Hole carriers in pre-perovskite lead titanate was studied in r2SCAN + spin-orbit coupling, where its Seebeck coefficient at 900 K (doping 1e+18 per cm³) equals 782 μV/K, its Seebeck coefficient at 900 K (doping 1e+19 per cm³) equals 584 μV/K, its Seebeck coefficient at 900 K (doping 1e+20 per cm³) equals 389 μV/K and its Seebeck coefficient at 900 K (doping 1e+21 per cm³) equals 208 μV/K. Within r2SCAN + spin-orbit coupling, n-type carriers in Y<sub>4</sub>N<sub>2</sub>Se<sub>2</sub>S (space group C2/m) is found to have a Seebeck coefficient at 900 K (doping 1e+18 per cm³) of -680 μV/K, a Seebeck coefficient at 900 K (doping 1e+19 per cm³) of -482 μV/K, a Seebeck coefficient at 900 K (doping 1e+20 per cm³) of -283 μV/K and a Seebeck coefficient at 900 K (doping 1e+21 per cm³) of -87 μV/K. Electrons in Cd(H2PO3)2·H2O (space group P-1) was studied in HSE06 + spin-orbit coupling, where its Seebeck coefficient at 900 K (doping 1e+18 per cm³) equals -706 μV/K, its Seebeck coefficient at 900 K (doping 1e+19 per cm³) equals -508 μV/K, its Seebeck coefficient at 900 K (doping 1e+20 per cm³) equals -309 μV/K and its Seebeck coefficient at 900 K (doping 1e+21 per cm³) equals -112 μV/K. Hole carriers in ScKO<sub>2</sub> (space group R-3m) was studied in r2SCAN + spin-orbit coupling, where its Seebeck coefficient at 900 K (doping 1e+18 per cm³) equals 861 μV/K, its Seebeck coefficient at 900 K (doping 1e+19 per cm³) equals 663 μV/K, its Seebeck coefficient at 900 K (doping 1e+20 per cm³) equals 465 μV/K and its Seebeck coefficient at 900 K (doping 1e+21 per cm³) equals 273 μV/K. N-type carriers in SnCuDy (space group P6<sub>3</sub>mc) was studied in r2SCAN + spin-orbit coupling (remark: The undoped crystal's own electrons and holes change the coefficient by 10 μV/K or more up to 10²¹ per cm³ at 300 K, up to 10²¹ at 600 K and up to 10²¹ at 900 K, and the second set's often at heavier doping and lower temperature too. Those values hang on the overlap, and on giving electrons and holes the same relaxation time. r2SCAN can close a real gap. In the DFT code and without spin-orbit coupling, HSE06 gives these bands no gap), where its Seebeck coefficient at 900 K (doping 1e+18 per cm³) equals -31 μV/K, its Seebeck coefficient at 900 K (doping 1e+19 per cm³) equals -31 μV/K, its Seebeck coefficient at 900 K (doping 1e+20 per cm³) equals -32 μV/K and its Seebeck coefficient at 900 K (doping 1e+21 per cm³) equals -37 μV/K. Within HSE06 + spin-orbit coupling, hole carriers in Zr<sub>3</sub>Ca<sub>2</sub>O<sub>8</sub> (space group C2/m) is found to have a Seebeck coefficient at 900 K (doping 1e+18 per cm³) of 836 μV/K, a Seebeck coefficient at 900 K (doping 1e+19 per cm³) of 637 μV/K, a Seebeck coefficient at 900 K (doping 1e+20 per cm³) of 439 μV/K and a Seebeck coefficient at 900 K (doping 1e+21 per cm³) of 240 μV/K. N-type carriers in RhSbSe (space group P2<sub>1</sub>3) was studied in HSE06 + spin-orbit coupling, where its Seebeck coefficient at 900 K (doping 1e+18 per cm³) equals -509 μV/K, its Seebeck coefficient at 900 K (doping 1e+19 per cm³) equals -584 μV/K, its Seebeck coefficient at 900 K (doping 1e+20 per cm³) equals -390 μV/K and its Seebeck coefficient at 900 K (doping 1e+21 per cm³) equals -197 μV/K. Within r2SCAN + spin-orbit coupling, n-type carriers in GaRh<sub>5</sub>Sc<sub>2</sub>B<sub>2</sub> (space group P4/mbm) (remark: The undoped crystal's own electrons and holes change the coefficient by 10 μV/K or more up to 10²¹ per cm³ at 300 K, up to 10²¹ at 600 K and up to 10²¹ at 900 K, and the second set's often at heavier doping and lower temperature too. Those values, of which some even have their sign reversed, hang on the overlap, and on giving electrons and holes the same relaxation time. r2SCAN can close a real gap. HSE06 gives these bands no gap) is found to have a Seebeck coefficient at 900 K (doping 1e+18 per cm³) of 37 μV/K, a Seebeck coefficient at 900 K (doping 1e+19 per cm³) of 37 μV/K, a Seebeck coefficient at 900 K (doping 1e+20 per cm³) of 37 μV/K and a Seebeck coefficient at 900 K (doping 1e+21 per cm³) of 32 μV/K. Within r2SCAN + spin-orbit coupling, hole carriers in ScCuSrSe<sub>2</sub>S (space group Cmcm) (remark: The undoped crystal's own electrons and holes change the coefficient by 10 μV/K or more up to 10¹⁸ per cm³ at 900 K, and the second set's often at heavier doping and lower temperature too. Those values hang on the gap, and on giving electrons and holes the same relaxation time. r2SCAN usually makes a gap too narrow. HSE06 gives these bands a gap of 1.57 eV) is found to have a Seebeck coefficient at 900 K (doping 1e+18 per cm³) of 546 μV/K, a Seebeck coefficient at 900 K (doping 1e+19 per cm³) of 455 μV/K, a Seebeck coefficient at 900 K (doping 1e+20 per cm³) of 271 μV/K and a Seebeck coefficient at 900 K (doping 1e+21 per cm³) of 130 μV/K. Holes in Sr5Bi2OS (space group P4/mmm) was studied in r2SCAN + spin-orbit coupling (remark: The undoped crystal's own electrons and holes change the coefficient by 10 μV/K or more up to 10¹⁸ per cm³ at 900 K, and the second set's often at heavier doping and lower temperature too. Those values hang on the gap, and on giving electrons and holes the same relaxation time. r2SCAN usually makes a gap too narrow. HSE06 gives these bands a gap of 0.90 eV), where its Seebeck coefficient at 900 K (doping 1e+18 per cm³) equals 404 μV/K, its Seebeck coefficient at 900 K (doping 1e+19 per cm³) equals 281 μV/K and its Seebeck coefficient at 900 K (doping 1e+20 per cm³) equals 110 μV/K. Within HSE06 + spin-orbit coupling, holes in RbBa4Sb3O (space group I4/mcm) is found to have a Seebeck coefficient at 900 K (doping 1e+18 per cm³) of 702 μV/K, a Seebeck coefficient at 900 K (doping 1e+19 per cm³) of 514 μV/K, a Seebeck coefficient at 900 K (doping 1e+20 per cm³) of 316 μV/K and a Seebeck coefficient at 900 K (doping 1e+21 per cm³) of 121 μV/K. Holes in ErBi2O4Cl (space group P4/mmm) was studied in r2SCAN + spin-orbit coupling, where its Seebeck coefficient at 900 K (doping 1e+18 per cm³) equals 761 μV/K, its Seebeck coefficient at 900 K (doping 1e+19 per cm³) equals 563 μV/K, its Seebeck coefficient at 900 K (doping 1e+20 per cm³) equals 367 μV/K and its Seebeck coefficient at 900 K (doping 1e+21 per cm³) equals 187 μV/K.